Calculated properties

At the transition-state theory on optB88-vdW//r2SCAN+rVV10 level, the reaction MoCl5 → MoCl4* + Cl* at a full inhibitor layer of phenylphosphonic acid (bound by PhPO3H2 + OH* → PC6H6O3* + H2O; 3.6 per nm²) on amorphous Al<sub>2</sub>O<sub>3</sub> with 7.2 OH/nm² (1.11 nm² surface unit cell, gas-phase pressure of 10 Pa) (remark: not checked against measurements; a higher saddle may lie on the way; an unconfirmed saddle; one patch of a glass that a learned potential made; the product can fall back, so it assumes a further step that takes 1 s; the slab has a lower form; with estimated vibrations) shows a log10 of the net rate per site in s⁻¹, ignoring competing reactions (250 °C) of -23.1, a log10 of the net rate per site in s⁻¹, ignoring competing reactions (400 °C) of -21.0 and a log10 of the net rate per site in s⁻¹, ignoring competing reactions (550 °C) of -19.7.
At the transition-state theory on rev-vdW-DF2//r2SCAN+rVV10 level, the reaction [C2H5S]* + Ru(tmm)(CO)3 → [C2H5S]Ru(tmm)(CO)2* + CO (Ru(tmm)(CO)3 = tricarbonyl(trimethylenemethane)ruthenium) at a full inhibitor layer of diethyl disulfide (bound by Et2S2 → 2 C2H5S*; 2.5 per nm²) on clean (0001) surface of ruthenium (1.57 nm² surface unit cell, gas-phase pressure of 10 Pa) (remark: not checked against measurements; from a constrained structure, not a true saddle; the final products' energy is unknown; with estimated vibrations) shows a log10 of the net rate per site in s⁻¹, ignoring competing reactions (150 °C) of -37.1, a log10 of the net rate per site in s⁻¹, ignoring competing reactions (250 °C) of -30.2 and a log10 of the net rate per site in s⁻¹, ignoring competing reactions (350 °C) of -25.6.
At the transition-state theory on rev-vdW-DF2//r2SCAN+rVV10 level, the reaction [C5H14NSi]* + Hf(NMe2)4 → NMe2* + [C5H14NSi]Hf(NMe2)3* (Hf(NMe2)4 = tetrakis(dimethylamido)hafnium) at a full inhibitor layer of (dimethylamino)trimethylsilane (bound by SiMe3(NMe2) → SiC5H14N* + ½ H2; 2.0 per nm²) on clean (111) surface of rhodium (0.99 nm² surface unit cell, gas-phase pressure of 10 Pa) (remark: not checked against measurements; from a constrained structure, not a true saddle; its electronic state is in doubt; r2SCAN+rVV10's magnetism here may be an artefact; the final products' energy is unknown; with estimated vibrations) shows a log10 of the net rate per site in s⁻¹, ignoring competing reactions (150 °C) of -43.4, a log10 of the net rate per site in s⁻¹, ignoring competing reactions (250 °C) of -36.5 and a log10 of the net rate per site in s⁻¹, ignoring competing reactions (350 °C) of -31.7.
According to transition-state theory on rev-vdW-DF2//r2SCAN+rVV10, the reaction O-H* + Ni(dmap)2 → O-Ni(dmap)* + Hdmap (Ni(dmap)2 = bis(1-dimethylamino-2-propoxo)nickel) at a full inhibitor layer of (dimethylamino)trimethylsilane (bound by SiMe3(NMe2) + H* → SiC3H9* + C2H7N; 2.8 per nm²), less one molecule per cell, on amorphous SiO<sub>2</sub> with 4.1 OH/nm² (1.45 nm² surface unit cell, gas-phase pressure of 10 Pa) (remark: not checked against measurements; its electronic state is in doubt; no saddle was found; one patch of a glass that a learned potential made; the products lie above the transition state; the slab has a lower form; with estimated vibrations) has a log10 of the net rate per site in s⁻¹, ignoring competing reactions (150 °C) of -3.3, a log10 of the net rate per site in s⁻¹, ignoring competing reactions (250 °C) of -1.7 and a log10 of the net rate per site in s⁻¹, ignoring competing reactions (350 °C) of -0.6.
According to transition-state theory on HSE06-D3(BJ)//r2SCAN+rVV10, the reaction Ru(cymene)(chd) → Ru(cymene)* + chd (Ru(cymene)(chd) = (1,3-cyclohexadiene)(p-cymene)ruthenium) on hydroxylated monoclinic ZrO2(-111), with 4.5 bridging OH per nm² (1.33 nm² cell, gas at 10 Pa) (remark: r2SCAN+rVV10 missed its lab check on sticking probabilities; a higher saddle may lie on the way; a lower path may exist; an approximate top, which may be no true saddle; crowded by its periodic images; other bonds change too) has a log10 of the net rate per site in s⁻¹, ignoring competing reactions (150 °C) of -14.6, a log10 of the net rate per site in s⁻¹, ignoring competing reactions (250 °C) of -10.6, a log10 of the net rate per site in s⁻¹, ignoring competing reactions (350 °C) of -9.0 and a log10 of the net rate per site in s⁻¹, ignoring competing reactions (450 °C) of -7.8.
According to transition-state theory on rev-vdW-DF2//r2SCAN+rVV10, the reaction [C7H5O2]* + HfCl4 → Cl* + [C7H5O2]HfCl3* at a full inhibitor layer of benzoic acid (bound by PhCOOH → C7H5O2* + ½ H2; 5.4 per nm²), less one molecule per cell, on clean (111) surface of copper (1.48 nm² surface unit cell, gas-phase pressure of 10 Pa) (remark: not checked against measurements; from a constrained structure, not a true saddle; the top may be a constrained point on the way into the layer; with estimated vibrations) has a log10 of the net rate per site in s⁻¹, ignoring competing reactions (150 °C) of -11.6, a log10 of the net rate per site in s⁻¹, ignoring competing reactions (250 °C) of -9.3 and a log10 of the net rate per site in s⁻¹, ignoring competing reactions (350 °C) of -7.7.
According to transition-state theory on rev-vdW-DF2//r2SCAN+rVV10, the reaction MoO2Cl2 → MoO2Cl* + Cl* at a full inhibitor layer of phenylphosphonic acid (bound by PhPO3H2 → PC6H6O3* + ½ H2; 2.0 per nm²) on clean (110) surface of molybdenum (1.54 nm² surface unit cell, gas-phase pressure of 10 Pa) (remark: not checked against measurements; an unconfirmed saddle; other bonds change too; the product can fall back, so it assumes a further step that takes 1 s; with estimated vibrations) has a log10 of the net rate per site in s⁻¹, ignoring competing reactions (250 °C) of -4.5, a log10 of the net rate per site in s⁻¹, ignoring competing reactions (400 °C) of -3.6 and a log10 of the net rate per site in s⁻¹, ignoring competing reactions (550 °C) of -5.0.
According to transition-state theory on rev-vdW-DF2//r2SCAN+rVV10, the reaction NiCp2 → Ni(C5H5)* + C5H5* (NiCp2 = bis(cyclopentadienyl)nickel) at a full inhibitor layer of aniline (bound by aniline → C6H6N* + ½ H2; 4.5 per nm²) on TiN(100) (clean surface) (1.78 nm² surface unit cell, gas-phase pressure of 10 Pa) (remark: not checked against measurements; from a constrained structure, not a true saddle; its electronic state is in doubt; the final products' energy is unknown; with estimated vibrations) has a log10 of the net rate per site in s⁻¹, ignoring competing reactions (150 °C) of -89.8, a log10 of the net rate per site in s⁻¹, ignoring competing reactions (250 °C) of -72.6 and a log10 of the net rate per site in s⁻¹, ignoring competing reactions (350 °C) of -60.9.